Compound; System; Functional; Remark; Log10 of the rate of crossing the barrier in s⁻¹ (from the gas at 1 Torr, per free site, 25 °C); Log10 of the rate of crossing the barrier in s⁻¹ (from the gas at 1 Torr, per free site, 250 °C); Log10 of the rate of crossing the barrier in s⁻¹ (from the gas at 1 Torr, per free site, 600 °C)
H/Ge(111) at a coverage of one H on every top-layer Ge atom; etch step (*Ge)GeHF2 + HF(g) → *GeH + GeHF3(g) (HF breaking the last Ge-Ge back bond), supercell cross-section 1.25 nm²; transition-state theory on RPBE//r²SCAN+rVV10; r2SCAN+rVV10 missed its lab check on barriers; -25.7; -13.3; -6.6